First-principles data

We ran PBEsol on B19 MoIr (space group Pmma) (remark: doubtful: two programs disagree under PBEsol) and found that its index of refraction at 589 nm is 5.111, its Im(ñ) at 589 nm is 3.414 and its Im(ñ) at 193 nm is 2.918.